Computed values

HSE06 run on hexagonal InGa₃Sb₃As (space group No. 186) finished: computed least direct gap = 0.26 eV, computed band gap with spin-orbit coupling = 0.00 eV, density = 5.51 g/cm³, energy above competing phases = 53 meV/atom
r2SCANh run on Cs2Cd2O3 (space group C2/m) finished: computed least direct gap = 2.14 eV, density = 5.81 g/cm³, energy above competing phases = 2 meV/atom